[scalar-relativistic r2SCAN] pair of neutral B and Pb atoms in vacuum, lowest electronic state found, the interaction energy over the bare nuclei's repulsion (remark: not checked against measurements): screening function at an interatomic distance of 0.2 Å = 0.221, screening function at an interatomic distance of 0.25 Å = 0.172, screening function at an interatomic distance of 0.3 Å = 0.136, screening function at an interatomic distance of 0.35 Å = 0.108, screening function at an interatomic distance of 0.4 Å = 0.0869, screening function at an interatomic distance of 0.45 Å = 0.0710
[scalar-relativistic r2SCAN] pair of neutral W and Pt atoms in vacuum, lowest electronic state found, the interaction energy over the bare nuclei's repulsion (remark: not checked against measurements): screening function at an interatomic distance of 0.45 Å = 0.0411, screening function at an interatomic distance of 0.5 Å = 0.0321, screening function at an interatomic distance of 0.6 Å = 0.0195, screening function at an interatomic distance of 0.7 Å = 0.0124, screening function at an interatomic distance of 0.8 Å = 0.00812, screening function at an interatomic distance of 0.9 Å = 0.00536
[scalar-relativistic r2SCAN] neutral Na atom interacting with a second neutral Na atom in vacuum, lowest electronic state found, the interaction energy over the bare nuclei's repulsion (remark: not checked against measurements): screening function at an interatomic distance of 0.1 Å = 0.525, screening function at an interatomic distance of 0.125 Å = 0.461, screening function at an interatomic distance of 0.15 Å = 0.409, screening function at an interatomic distance of 0.2 Å = 0.330, screening function at an interatomic distance of 0.25 Å = 0.266, screening function at an interatomic distance of 0.3 Å = 0.213
[scalar-relativistic r2SCAN] an isolated pair of neutral In and Re atoms, lowest electronic state found, the interaction energy over the bare nuclei's repulsion (remark: not checked against measurements; lacks spin-orbit coupling, which matters here): screening function at an interatomic distance of 1.8 Å = 0.000293, screening function at an interatomic distance of 2 Å = 9.22e-05, screening function at an interatomic distance of 2.2 Å = -4.1e-06, screening function at an interatomic distance of 2.4 Å = -4.52e-05